First-principles data

1. PbIn$_2$HgI$_3$Cl (Cm, #8): PET-OMat-S+D3(BJ) (machine-learned potential) Voigt–Reuss–Hill shear modulus 7.56 GPa, isotropic Young's modulus in the Voigt–Reuss–Hill (VRH) scheme 19.92 GPa, maximum zone-centre vibrational frequency of the computational cell 148.3 cm^-1, alloy formation enthalpy from the C2/m parent compounds HgIn$_2$PbCl$_4$ and HgIn$_2$PbI$_4$ -3.320 meV/atom, Poisson's ratio (Voigt–Reuss–Hill average) 0.318, polycrystalline longitudinal elastic wave velocity v$_l$ 2.125 km/s